Simulation summary

Crystal, Case, Functional, Remark, Cl 2p3/2 core-level shift (CLS) from the line of Cl bound to Ge in gas-phase GeCl4 [eV]
"HfO2(-111) (monoclinic, hydroxylated, 2.3 terminal OH nm⁻² + 2.3 bridging OH nm⁻²)", "Cl atom (in Cl3Ge; bonded to Ge) of reacted GeCl4 (split into Cl3Ge (on Hf and O) and Cl (on Hf)), coverage 0.76 per nm²", PBEsol ΔSCF on r²SCAN+rVV10 geometries, not checked against measurements; other products may be lower, -2.84